{"formula": "oxygen vacancy in amorphous In–Ga–Zn–O (In:Ga:Zn = 1:3:2)", "xc": "HSE06 (relaxed in HSE06)", "remark": "a learned potential made the glass; not checked against measurements", "σ_sites of the minimum single-hop vacancy hopping barrier, q = +2 [eV]": 0.31}
{"formula": "Cl_O in amorphous In-Ga-Zn-O (In:Ga:Zn = 2:1:2)", "xc": "DD-PBE0", "remark": "a learned potential made the glass; not checked against measurements; a lower hop is often missed; one hop doesn't show how mobile it is; the sites that gave a value needn't be typical", "SD of the lowest hop barrier over sites, Cl hopping at charge +1 [eV]": 0.55}
{"formula": "interstitial chlorine in amorphous indium gallium zinc oxide (In:Ga:Zn = 1:3:6)", "xc": "HISS", "remark": "a learned potential made the glass; not checked against measurements; a lower hop is often missed; one hop doesn't show how mobile it is", "SD of the lowest hop barrier over sites, Cl hopping at charge -1 [eV]": 0.29}
{"formula": "Cl_O in amorphous In-Zn oxide (In:Zn = 1:2)", "xc": "HSE06 (relaxed in HSE06)", "remark": "a learned potential made the glass; not checked against measurements; a lower hop is often missed; one hop doesn't show how mobile it is", "SD of the lowest hop barrier over sites, Cl hopping at charge +1 [eV]": 0.74}